Calculated properties

VRu5 (#65)
functional: MS0
density of states N(E) averaged over approximately EF ± 0.2 eV: 0.990 states/eV per atom

Rh3PtGa2 (#164), at the lattice parameters of Rh3NiGa2
functional: DFT-HSE06
density of states N(E) averaged over approximately EF ± 0.2 eV: 0.342 states/eV per atom

LiBeSb (#129)
functional: DFT-PBEsol
density of states N(E) averaged over approximately EF ± 0.2 eV: 0.274 states/eV per atom

Ta3TiRh4 (#139)
functional: DFT-HSE06
density of states N(E) averaged over approximately EF ± 0.2 eV: 0.681 states/eV per atom

Sc3GaO (#221)
functional: DFT-r2SCAN
density of states N(E) averaged over approximately EF ± 0.2 eV: 0.590 states/eV per atom
direction-averaged Drude plasma frequency: 3.642 eV
directionally averaged resistivity–mean free path product: 14.26 10⁻¹⁶ Ω m²

MgAuZn2Se4 (#121)
functional: DFT-r2SCAN
density of states N(E) averaged over approximately EF ± 0.2 eV: 0.600 states/eV per atom

Nb2MoRu (#225)
functional: WC
density of states N(E) averaged over approximately EF ± 0.2 eV: 0.531 states/eV per atom
average Fermi velocity: 3.595 10⁵ m/s

Ti2MoPd3Ge3 (#38)
functional: DFT-r2SCAN
density of states N(E) averaged over approximately EF ± 0.2 eV: 0.710 states/eV per atom

ScLa2Al2 (#65)
functional: DFT-PBEsol
density of states N(E) averaged over approximately EF ± 0.2 eV: 1.248 states/eV per atom
G_VRH: 27.66 GPa
modulus of elasticity (Hill average): 69.03 GPa
direction-averaged Drude plasma frequency: 3.149 eV
directionally averaged resistivity–mean free path product: 16.27 10⁻¹⁶ Ω m²
isotropic Poisson ratio (VRH): 0.248

Pd2NiSi6 (#164)
functional: DFT-HSE06
density of states N(E) averaged over approximately EF ± 0.2 eV: 0.271 states/eV per atom

La4Pd2Zn2BC (I4/mmm), +2.4% uniaxial strain along [100], other dimensions held
functional: DFT-r2SCAN
density of states N(E) averaged over approximately EF ± 0.2 eV: 0.590 states/eV per atom
ΔE vs. the undeformed cell: 4.042 meV per atom
uniaxial stress (tension positive): 2.251 GPa

CaLa2Ga3 (#123)
functional: DFT-HSE06
density of states N(E) averaged over approximately EF ± 0.2 eV: 0.574 states/eV per atom
G_VRH: 29.49 GPa
modulus of elasticity (Hill average): 73.41 GPa
elastic constant C11: 70.70 GPa
elastic constant C12: 32.74 GPa
elastic constant C13: 37.77 GPa

CdYZn4 (#191)
functional: DFT-r2SCAN
density of states N(E) averaged over approximately EF ± 0.2 eV: 0.440 states/eV per atom
direction-averaged Drude plasma frequency: 5.847 eV
intraband plasma frequency ωp (E ∥ ab): 5.981 eV
c-axis unscreened plasma energy: 5.569 eV
directionally averaged resistivity–mean free path product: 11.19 10⁻¹⁶ Ω m²
in-plane ρ0 × λ (⊥ c): 10.75 10⁻¹⁶ Ω m²

SrAg4Sb2 (R-3m), +1% uniaxial strain along [11-20]
functional: DFT-HSE06
density of states N(E) averaged over approximately EF ± 0.2 eV: 0.092 states/eV per atom
ΔE vs. the undeformed cell: 0.528 meV per atom
uniaxial stress (tension positive): 0.656 GPa

In2Sn (#194)
functional: LDA (VWN)
density of states N(E) averaged over approximately EF ± 0.2 eV: 0.474 states/eV per atom

HfV4W (F-43m), on the lattice of TiV4W
functional: LAK
density of states N(E) averaged over approximately EF ± 0.2 eV: 1.500 states/eV per atom

CrB-type VB (Cmcm), -2.4% uniaxial strain along [010]
functional: WC
density of states N(E) averaged over approximately EF ± 0.2 eV: 0.291 states/eV per atom
average Fermi velocity: 3.905 10⁵ m/s
ΔE vs. the undeformed cell: 10.81 meV per atom
uniaxial stress (tension positive): -16.71 GPa

TaCoIr2 (I-4m2)
functional: MS-B86bl
density of states N(E) averaged over approximately EF ± 0.2 eV: 0.816 states/eV per atom
average Fermi velocity: 2.720 10⁵ m/s

YC2 (#191), at the lattice parameters of YB2
functional: DFT-PBEsol
density of states N(E) averaged over approximately EF ± 0.2 eV: 0.451 states/eV per atom
average Fermi velocity: 6.635 10⁵ m/s

Ti3InZn2 (P4/mmm)
functional: vdW-DF3-opt1
density of states N(E) averaged over approximately EF ± 0.2 eV: 1.080 states/eV per atom

MnAu4 (I4/m)
functional: DFT-PBEsol
density of states N(E) averaged over approximately EF ± 0.2 eV: 0.310 states/eV per atom
spin polarization near EF: -3.50 %
largest atomic spin magnetic moment: 3.992 μB
lab value: ordered moment 4.15 μB (for Mn, ordered alloy)

La2NiGa (Amm2), on the lattice of La2PtGa
functional: DFT-HSE06
density of states N(E) averaged over approximately EF ± 0.2 eV: 0.898 states/eV per atom
average Fermi velocity: 2.789 10⁵ m/s

Ba2AuIn3 (#8)
functional: vdW-DF-C09
density of states N(E) averaged over approximately EF ± 0.2 eV: 0.669 states/eV per atom

ZrTiAl6 (P-6m2)
functional: LDA (VWN)
density of states N(E) averaged over approximately EF ± 0.2 eV: 0.621 states/eV per atom

Sc2Cu2C (#166), at the lattice parameters of Sc2Ag2C
functional: vdW-DF2
density of states N(E) averaged over approximately EF ± 0.2 eV: 0.493 states/eV per atom

Mo3S5Te (#156)
functional: optB88-vdW
density of states N(E) averaged over approximately EF ± 0.2 eV: 0.402 states/eV per atom

B2 TiRh (Pm-3m)
functional: DFT-r2SCAN
density of states N(E) averaged over approximately EF ± 0.2 eV: 1.362 states/eV per atom
average Fermi velocity: 3.604 10⁵ m/s

Hf2AlSi2 (#71), (010)-plane biaxial strain: +0.8%
functional: DFT-r2SCAN
density of states N(E) averaged over approximately EF ± 0.2 eV: 0.394 states/eV per atom
ΔE vs. the undeformed cell: 1.780 meV per atom
mean biaxial stress (tension positive): 2.084 GPa

W2AuPd3 (#25), uniaxial strain ∥ [001]: +1.6%
functional: MS-PBEl
density of states N(E) averaged over approximately EF ± 0.2 eV: 0.503 states/eV per atom
ΔE vs. the undeformed cell: 3.863 meV per atom
uniaxial stress (tension positive): 5.154 GPa

ZrSnSe3Te (#156)
functional: HISS
density of states N(E) averaged over approximately EF ± 0.2 eV: 0.085 states/eV per atom

Pd3Zn (#221), (001) in-plane biaxial strain of +1.5%, no out-of-plane cell relaxation
functional: DFT-HSE06
density of states N(E) averaged over approximately EF ± 0.2 eV: 0.767 states/eV per atom
average Fermi velocity: 4.409 10⁵ m/s
ΔE vs. the undeformed cell: 5.914 meV per atom
mean biaxial stress (tension positive): 4.065 GPa

BaNiSn3 (#107), (001)-plane biaxial strain: -1%
functional: DFT-HSE06
density of states N(E) averaged over approximately EF ± 0.2 eV: 0.298 states/eV per atom
ΔE vs. the undeformed cell: 1.886 meV per atom
mean biaxial stress (tension positive): -1.282 GPa